Computed values

cubic TiAl3
functional: PBEsol
remark: doubtful: the cell and its end members may not have kept one structure
enthalpy of mixing ΔH_mix with respect to pure Fm-3m aluminum and Fm-3m titanium: -394.1 meV per atom